- TaPt3Ni (001) in C2/c, no. 15, d_slab = 4.4 Å: r2SCAN meta-GGA average DOS within approximately ±0.2 eV of the Fermi level 0.871 states/eV per atom
- PdGaO2 in R-3m, no. 166: vdW-DF3-opt2 average DOS within approximately ±0.2 eV of the Fermi level 0.123 states/eV per atom
- AuCu4 (110) in I4/m, no. 87, d_slab = 16.5 Å: r2SCAN meta-GGA average DOS within approximately ±0.2 eV of the Fermi level 0.288 states/eV per atom
- Ru2Co in P-6m2, (11-20) surface, 4.0 Å film: r2SCAN meta-GGA average DOS within approximately ±0.2 eV of the Fermi level 1.032 states/eV per atom, spin polarization near E_F -9.85 %, maximum atom-resolved spin moment 2.140 μ_B
- Y2RhNiAl (100) in Imm2, no. 44, d_slab = 4.1 Å: DFT (PBEsol) (remark: doubtful) average DOS within approximately ±0.2 eV of the Fermi level 0.804 states/eV per atom
- Sr2Pd2Ga in C2/c, (100) surface, 9.8 Å film: WC average DOS within approximately ±0.2 eV of the Fermi level 0.508 states/eV per atom
- ScPtSn (11-20) in P6_3mc, no. 186, d_slab = 9.0 Å: r2SCAN+SOC average DOS within approximately ±0.2 eV of the Fermi level 0.611 states/eV per atom
- Nb5Sn (100) in Cmmm, no. 65, d_slab = 9.2 Å: HSE03 average DOS within approximately ±0.2 eV of the Fermi level 0.769 states/eV per atom
- TaWN2 (110) in Cmc2_1, no. 36, d_slab = 8.1 Å: r2SCAN+SOC average DOS within approximately ±0.2 eV of the Fermi level 0.351 states/eV per atom
- FeCo5 in P4/mmm, (101) surface, 14.3 Å film: HSE06 hybrid DFT (remark: doubtful: the run may have ended in a false, metastable or unconverged electronic or spin state) average DOS within approximately ±0.2 eV of the Fermi level 0.295 states/eV per atom, spin polarization near E_F -26.59 %
- Mg4La2PtAg (010) in Amm2, no. 38, d_slab = 11.0 Å: DFT (PBEsol) average DOS within approximately ±0.2 eV of the Fermi level 0.735 states/eV per atom
- Sr2Pd2In3 in C2/m, (001) surface, 7.0 Å film: DFT (PBEsol) (remark: doubtful) average DOS within approximately ±0.2 eV of the Fermi level 0.790 states/eV per atom